First-principles data

compound	symmetry	functional	result
BaPdSn2	#166	r²SCAN	V/N 28.8 A^3/atom
Ba6AsP2Cl3	C2/m	r2SCAN+rVV10	average Bader volume per Ba atom 29.9 Å3; average Bader volume per As atom 46.1 Å3; average Bader volume per P atom 43.2 Å3; average Bader volume per Cl atom 36.7 Å3
Zr3Zn2	#136	r²SCAN	ħω_p 2.15 eV; rms band velocity at the Fermi level 1.94 ×10⁵ m/s; ρ0λ product 22.6 ×10⁻¹⁶ Ω m²; ħω_p,min 1.90 eV; maximum Drude plasma frequency 2.58 eV; ρ0λ along the best axis 16.2 ×10⁻¹⁶ Ω m²
V11Pt	#71	r²SCAN	width of the energy range where the principal components of Re ε differ in sign 0.00 eV; interband ε2 averaged over 800–2500 nm 45
Hf2AlC	#166	r²SCAN	electric field gradient Vzz at Hf 10.2 ×10²¹ V/m²; EFG asymmetry (Hf) 0.00; absolute value of the nuclear quadrupole coupling constant of hafnium 833 MHz; frequency of the uppermost Hf NQR line 178 MHz; electric field gradient Vzz at Al -5.49 ×10²¹ V/m²; EFG asymmetry (Al) 0.00
U3O8(OH)2	#2	r²SCAN	average Bader volume per U atom 14.7 Å3; average Bader volume per O atom 16.4 Å3; average Bader volume per H atom 1.9 Å3
SrMg2Au4Al	#166	r²SCAN	CIELAB lightness 84; a* coordinate in CIELAB color space 2; b* -6; C*ab 6
SrBi2Se4	#166	r2SCAN+rVV10 shifted to the HSE06 gap	computed blueshift of the absorption onset from the bandgap 0.49 eV; absorption threshold for vertical transitions at α = 10 μm⁻¹ 2.32 eV; α_direct at λ = 589 nm 3.7 per μm; ideal solar cell efficiency for a 0.5 μm thick absorber with direct absorption only 21.6 %
TiCl4	P21/c	r2SCAN+rVV10	dNN(Ti–Cl) 2.17 angstrom
CaHf15O31	P1	r2SCAN shifted to the HSE06 gap	principal refractive index at 589 nm (29° from b) 2.09; principal refractive index at 589 nm (29° from a) 2.10; refractive index at 9° from [001] at a wavelength of 589 nm 2.14
MnAu2I4	#121	r2SCAN+U+rVV10	formation energy from the elements -0.24 eV/atom
Sr2Ir3Sn5	#72	r²SCAN	mean net atomic charge of Sr from Bader analysis 1.39 e; mean net atomic charge of Ir from Bader analysis -1.31 e; mean net atomic charge of Sn from Bader analysis 0.23 e
Au3ScO6	P-1	r²SCAN	11 component of the elastic stiffness tensor in Voigt notation 140 GPa; 12 component of the elastic stiffness tensor in Voigt notation 130 GPa; 13 component of the elastic stiffness tensor in Voigt notation 118 GPa; 22 component of the elastic stiffness tensor in Voigt notation 218 GPa; 23 component of the elastic stiffness tensor in Voigt notation 115 GPa; 33 component of the elastic stiffness tensor in Voigt notation 253 GPa
C5H5NO4S	P212121	r2SCAN+rVV10	occupation n_2p per C atom 2.7; occupied C 2p band center relative to the valence band maximum -4.84 eV; occupation n_1s per H atom 0.6; occupied H 1s band center relative to the valence band maximum -6.35 eV; occupation n_2p per O atom 4.8; occupied O 2p band center relative to the valence band maximum -2.77 eV
Sc4RuRh3	Pmmm	r²SCAN	occupation n_3d per Sc atom 1.8; centre of gravity of the occupied Sc 3d states with respect to the Fermi energy -2.30 eV; occupation n_4d per Ru atom 7.6; centre of gravity of the occupied Ru 4d states with respect to the Fermi energy -1.86 eV; occupation n_4d per Rh atom 8.4; centre of gravity of the occupied Rh 4d states with respect to the Fermi energy -2.65 eV
BaAgIn2Ge	#107	r²SCAN	ε″ (interband, 3 eV) 15; ε″ (interband, 5 eV) 4.2